DFT results

RPBE ΔSCF on r²SCAN+rVV10 geometries gives a surface Al atom (bonded to 6 Ni and 3 Al, and to O of the adsorbate; 0.1 Å above the adsorbate-free surface's top heavy atom) beside reacted W(CO)6 (split into C5O5W (on Al and Ni) and CO (on Ni)) on bare, unpassivated (110) NiAl (surface concentration Γ = 1.08 nm⁻²) (remark: its lab check passed, but had no case like this; its calibration, in a metal, may not carry over; other products may be lower) a core-level Al 2p3/2 binding energy (from the Fermi level, calibrated to one measured line) of 72.96 eV. HSE06 ΔSCF on r²SCAN+rVV10 geometries predicts that a surface Al atom (bonded to F and 4 O, and to O of the adsorbate; 1.8 Å below the adsorbate-free surface's top heavy atom) beside intact adsorbed MeOH on amorphous Al2O3 surface with F at an areal density of 7.2 atoms/nm² (surface concentration Γ = 0.90 nm⁻²) (remark: its lab check passed, but had no case like this; one small patch, and a learned potential made the glass; the surface is metastable, as it has a lower form; its calibration, in a metal, may not carry over) has a core-level Al 2p3/2 binding energy (from the vacuum level of the adsorbate-free surface, calibrated to one measured line) of 81.91 eV. r²SCAN ΔSCF on r²SCAN+rVV10 geometries gives a surface Al atom (bonded to 6 Ru and 4 Al, and to I of the adsorbate; 0.1 Å below the adsorbate-free surface's top heavy atom; one of 2 alike) beside intact adsorbed SiI4 on bare, unpassivated (110) RuAl (surface concentration Γ = 1.00 nm⁻²) (remark: its lab check passed, but had no case like this; its calibration, in a metal, may not carry over; at best metastable, as a reacted form is lower) a core-level Al 2p3/2 binding energy (from the Fermi level, calibrated to one measured line) of 71.93 eV. PBEsol ΔSCF on r²SCAN+rVV10 geometries gives a surface Al atom (bonded to 3 N, and to Br of the adsorbate; 0.1 Å below the adsorbate-free surface's top heavy atom) beside intact adsorbed HBr on bare AlN(10-10) (coverage 1.08 per nm²) (remark: its lab check passed, but had no case like this; its calibration, in a metal, may not carry over; at best metastable, as a reacted form is lower) a core-level Al 2p3/2 binding energy (from the vacuum level of the adsorbate-free surface, calibrated to one measured line) of 78.11 eV.